formula; symmetry; case; method; result
K2ZnS2; Ibam; -; r2SCAN+rVV10; "mass per unit volume 2.69 g/cc; energy relative to competing phases -46 meV atom⁻¹; atomisation energy per atom 3.21 eV/atom"
NbBO4; I-4, #82; -; DFT (r2SCAN); total magnetic moment per atom 0.00 Bohr magnetons per atom
ZrTa2N; P4/nmm, #129; -; RPA on RPBE's orbitals, for r2SCAN's lowest face; RPA surface energy 2.23 J/m²
LiYF4; I41/a; -; DFT (r2SCAN); "average sound velocity v_m 3.23 km s⁻¹; maximum speed of sound in any direction 6.54 km s⁻¹; minimum sound velocity over all directions 1.93 km s⁻¹; longitudinal acoustic impedance of the polycrystalline aggregate 23.0 MRayl; Cahill–Watson–Pohl κ_L,min at T = 300 K 1.06 W m-1 K-1"
MgAl2O4 spinel; Fd-3m, #227; -; r2SCAN+rVV10; total magnetic moment per atom 0.00 Bohr magnetons per atom
Zn15PtO16; Cm; no spin; r2SCANh; formation enthalpy -1.49 eV/atom
Au2Ga; Cmc2_1, #36; -; DFT (r2SCAN); formation enthalpy -0.14 eV/atom
Ho4Ga3Ge(001) surface; Pmm2, #25; -; RPBE; DFT (RPBE) adsorption energy for N* -0.88 eV